First-principles data

ordered CoIn0.5Al0.5O3 [P212121]; r²SCAN+U; magnetic moment: 0.00 μB/atom
CsBeVS3 [C2221]; r2SCAN (remark: the magnetic order is undecided); magnetic moment: 0.33 μB/atom
MgHgGe [Pnma]; r²SCAN+rVV10; magnetic moment: 0.00 μB/atom
WRe3C2 [P-3m1]; r2SCAN; magnetic moment: 0.00 μB/atom
BiGaCl6 [Cm]; rev-vdW-DF2; magnetic moment: 0.00 μB/atom
TiGaSn [I4/mmm]; r2SCAN; magnetic moment: 0.00 μB/atom
Cu2HfRuS5 [P63/mmc]; r²SCAN+rVV10; magnetic moment: 0.00 μB/atom
AgAu6Zn2Al [P21]; r²SCAN+rVV10; magnetic moment: 0.00 μB/atom
AlMo3N5 [Pmm2]; r2SCAN; magnetic moment: 0.00 μB/atom
TiTa2O7 [P-1]; r²SCAN+rVV10; magnetic moment: 0.00 μB/atom
ThZr5Ni2 [Cm]; r2SCAN; magnetic moment: 0.00 μB/atom
Cs3Ag3Bi2 [Cmcm]; r2SCAN; magnetic moment: 0.00 μB/atom
zirconium digermanide (ZrGe2) [Cmcm]; r2SCAN; magnetic moment: 0.00 μB/atom
SrGa2GeN4 [Cmc21]; r2SCAN; magnetic moment: 0.00 μB/atom
Be3In2O4 [Pca21]; r2SCAN; magnetic moment: 0.00 μB/atom
Li3NbO3 [C2/m]; r2SCAN; magnetic moment: 0.00 μB/atom
Cu2PtRuO5 [P2/m]; r2SCAN (remark: the magnetic order is undecided); magnetic moment: 0.04 μB/atom
CrNb21O17 [P4/mmm]; r2SCAN (remark: the magnetic order is undecided); magnetic moment: 0.02 μB/atom
Ag3RuS8 [P21/c]; optB86b-vdW; magnetic moment: 0.00 μB/atom
Nb6BeSn [Pm-3]; r2SCAN; magnetic moment: 0.00 μB/atom
Sr2Ga2Ta2O9 [P-3m1]; r2SCAN; magnetic moment: 0.00 μB/atom
Cu5Te2F [P4/mmm]; r²SCAN+rVV10; magnetic moment: 0.00 μB/atom
Mn2Al [Fd-3m]; PBEsol; magnetic moment: 0.00 μB/atom
BiRuO5 [C2/c]; r²SCAN+rVV10 (remark: the magnetic order is undecided); magnetic moment: 0.03 μB/atom